First-principles data

Mg on Ga's site with added H near the interface of amorphous Al2O3 on β-Ga2O3(-201), 2.2 Å into the β-Ga2O3 from interface 1 | DFT (r2SCAN) (remark: one site in one model; its depth differs with its charge; not checked against measurements) | binding energy (positive if bound) relative to interstitial H 4.3 Å into the β-Ga2O3 (Fermi level at the VBM of β-Ga2O3): 0.64 eV | binding energy (positive if bound) relative to interstitial H 4.3 Å into the β-Ga2O3 (Fermi level at mid-gap of β-Ga2O3): 0.64 eV | binding energy (positive if bound) relative to interstitial H 4.3 Å into the β-Ga2O3 (Fermi level at the CBM of β-Ga2O3): 0.64 eV